Simulation summary

VAu(100) surface in P21/m, #11, 10.9 Å thin film by HISS → computed electronic band gap 0.00 eV
In3Se2 in C2/m, #12 by mBEEF → D(E) averaged from about 0.4 eV below to about 0.4 eV above E_F 0.283 states/eV per atom